Simulation summary

PBEsol gives cleavage along a (100) plane doped with As at Fe sites in iron (space group Im$\bar{3}$m, No. 229) (As areal density 3.22 nm⁻², i.e. 1 per 4 in-plane primitive cells, uncharged cell, interlayer spacing 1.39 Å at the cut) (remark: this method missed its lab check) a change in relaxed work of separation per As atom (bulk-to-surface segregation energy, negative if embrittling) of -1.80 eV and a change in relaxed work of separation ΔW$_{sep}$/W$_{sep}$,0 relative to the pure crystal of -15.0 %.